First-principles data

## zinc tellurite [Pnma]
HSE06 results
density ρ: 6.491 g/cm^3
average nearest-neighbor distance ⟨dNN⟩: 1.931 Å
unit-cell parameter a: 5.994 Å
lattice parameter b: 7.586 Å
lattice parameter c: 5.423 Å
avg. distance from Zn to its 6 NNs: 2.187 Å
measured: ZnTeO3 (Pbca): density = 5.31 g/cm³ (experimental, not X-ray density)

## monoclinic HfO2 [P21/c], (100) surface, 10.0 Å film
HSE06 results
calculated band-gap energy: 5.25 eV
measured: bulk HfO2 (monoclinic, P21/c): band gap = 5.8 eV

## InCu2Pt3 [C2/m]
r2SCAN results
unit-cell parameter a: 4.070 Å
lattice parameter b: 12.16 Å
lattice parameter c: 7.138 Å

## Mn6Nb7 [R-3m], (10-11)-oriented surface, 12.6 Å thick
r2SCAN results
surface energy per unit area: 2.34 J m⁻²

## CuHf3 [P4/mmm], (110)-oriented surface, 8.8 Å thick
HSE06 results
work function Φ: 3.98 eV

## Y3AgPd2Si2Ge [Amm2]
LDA results
density of states N(E) averaged over approximately EF ± 0.4 eV: 0.525 states/eV per atom

## Al2LaBaGe2 [P-3m1]
r2SCAN results
density of states N(E) averaged over approximately EF ± 0.2 eV: 0.401 states/eV per atom

## MgPb2I6 [C2/m]
HISS+SOC results
calculated minimum direct energy gap: 2.796 eV